Crystal & System & Functional & Remark & up-polarity energy with respect to down polarity [J/m2] \\
\hline
zero-bias junction of FE Hf0.5Zr0.5O2(001) (Pca2_1) with Ti-terminated TiN(111) on both sides & 8 cation planes thick, ordered alloy, rock-salt TiN strained to fit the film, abrupt single-domain model, polarization counted from cubic fluorite, with 1 O removed for each outermost cation at its top interface & spin-polarized r²SCAN+rVV10 on geometries relaxed without spin & not checked against measurements; an energy is sensitive to spin & 0.00 \\
shorted FeCAP made of (001)-oriented Pca21 Hf0.5Zr0.5O2 and Mo(110) electrodes & 8 cation planes thick, ordered alloy, bcc Mo strained to fit the film, abrupt single-domain model, polarization counted from cubic fluorite, with 1/6 O removed for each outermost cation at its top interface & PBEsol with a finer k-mesh on r²SCAN+rVV10 geometries & not checked against measurements & -0.04 \\
short-circuited Pt(001)/PbTiO3(001)/Pt(001) capacitor with a tetragonal P4mm film & 17 cation planes thick, ending in PbO, fcc Pt strained to fit the film, single domain, with Ba in place of all the outermost cations at its top interface & LDA on r²SCAN+rVV10 geometries & not checked against measurements; an interface reacted & -0.19 \\
wurtzite Al0.67Sc0.33N(0001) capacitor with short-circuited Al(111) electrodes & 8 cation planes thick, ordered alloy with zigzag chains of the rarer cation, fcc Al strained to fit the film, abrupt single-domain model, with 1/3 F added for each outermost cation at its top interface & PBEsol with a finer k-mesh on r²SCAN+rVV10 geometries & not checked against measurements; an electrode reconstructed & -0.28 \\